Simulation summary

| crystal | case | theory | remark | result |
|---|---|---|---|---|
| clean Si(001)-2×1, with its top layer of P | neutral P atom on Si's site, 2.36 nm² cell | r2SCAN+rVV10 | - | average bond distance ⟨r⟩ to the surrounding host atoms for P in the second atomic plane 2.31 angstrom; mean length of the P atom's bonds to the host (in the third atomic layer (between the dimer rows)) 2.41 Å; mean length of the P atom's bonds to the host (in the third atomic layer (under a dimer row)) 2.29 Å; mean length of the P atom's bonds to the host (in the fourth atomic layer (between the dimer rows)) 2.38 Å; mean length of the P atom's bonds to the host (in the fourth atomic layer (under a dimer row)) 2.30 Å; average P–host bond length for P in the sixth atomic layer 2.34 angstrom |
| H-covered diamond(001)-2×1 | neutral P atom on C's site, 1.01 nm² surface cell | r2SCAN+rVV10 | a carrier lies partly on the slab's underside | average bond distance ⟨r⟩ to the surrounding host atoms for P in the second atomic plane 1.82 angstrom |
| clean GaAs(001)-c(4×4)α | neutral P atom on As's site, 1.28 nm² cell | r2SCAN+rVV10 | - | average length of the bonds to the host lattice formed by phosphorus in the topmost atomic plane 2.38 angstrom; mean length of the P atom's bonds to the host (in the second atomic layer (a fourfold site)) 2.38 Å; mean length of the P atom's bonds to the host (in the second atomic layer (a fourfold site next to two anions)) 2.41 Å; mean length of the P atom's bonds to the host (in the second atomic layer (a threefold site)) 2.34 Å; mean length of the P atom's bonds to the host (in the second atomic layer (a threefold site next to one anion)) 2.35 Å; mean length of the P atom's bonds to the host (in the fourth atomic layer) 2.36 Å |